First-principles data

| formula | symmetry | theory | volume [Å^3/atom] |
|---|---|---|---|
| MnSn2O6 | P4_2/mnm | r2SCAN+U+rVV10 | 11.1 |
| SrCaMg(BO3)2 | Cm | hybrid DFT (HSE06) | 10.9 |